{"formula": "orthorhombic TiGeO4(010) surface", "sg": "Cmmm, orthorhombic", "case": "d_slab = 13.0 Å", "xc": "DFT-PBE", "mean distance to the nearest neighbour [Å]": 1.881, "distance between the film's outermost nuclei [Å]": 12.51, "shortest distance between two atoms [Å]": 1.814}